compound & symmetry & system & method & calculated electronic band gap [eV] \\
\hline
UPTe & I4/mmm & - & r2SCAN & 0.00 \\
TaCr8 & I4/mmm & [100], [001] shear strain component = +1.12% & PBEsol & 0.00 \\